InGaZnO₄ (amorphous, low density, 5.53 g/cm³), O atom (neighbours Ga at 1.87 Å (which has 4 O), In at 2.15 Å (5 O), In at 2.19 Å (5 O); 2.86 Å from the defect) at an O vacancy (charge 0; the missing O was bonded to 3 In; nearest metals In at 1.8 Å, In at 2.3 Å, In at 2.3 Å, Ga at 3.6 Å and Zn at 3.6 Å), 1 eV smearing, energy calibration from the experimental ZnO peak position by r²SCAN with half a core hole (remark: not checked against measurements; a learned potential made the glass) → O K-edge XAS peak cross-section (1st of 2 peaks) 0.93 Mb, oxygen K-edge photoabsorption cross section at peak 2 of 2 0.81 Mb